ordered Cd0.5Hg0.5Se [Cm] | revTPSS (remark: doubtful: it includes the strain energy of another functional's geometry) | energy of mixing from CdSe and HgSe in the P63mc structure 3.886 meV/atom